Simulation summary

ordered Mg0.25Hg0.25Cd0.5S (#121) by HSEsol -> cell volume per atom 24.1 A^3/atom
Pt4Cu3Au12 (#176) by r2SCAN -> cell volume per atom 16.2 A^3/atom